## tetragonal La₅Zn₄Al (110) in P4/mmm, tetragonal, 10.4 Å film
r2SCAN+SOC results
electron work function: 2.89 eV

## BaCuSi in P-6m2, (11-20) surface, 10.3 Å film
TM results
electron work function: 2.81 eV

## hexagonal ScPd₂Sn (10-10) in P6₃/mmc, hexagonal, 11.6 Å film
r2SCAN results
electron work function: 3.79 eV

## monoclinic Zr₆C₅O (010) in C2/m, monoclinic, 14.8 Å film
TM results
electron work function: 3.49 eV

## cubic MgTiAuAg (110) in F-43m, cubic, 6.8 Å film
r2SCAN results
electron work function: 4.08 eV

## orthorhombic Ta₃Nb₂C₅ (001) in Immm, orthorhombic, 15.7 Å film
LDA results
electron work function: 4.07 eV

## trigonal PtB (10-10) in P-3m1, trigonal, 10.6 Å film
HSE06 results
remark: doubtful
electron work function: 5.48 eV

## tetragonal BaGaSbF (100) in P4/nmm, tetragonal, 7.2 Å film
PBEsol results
electron work function: 3.06 eV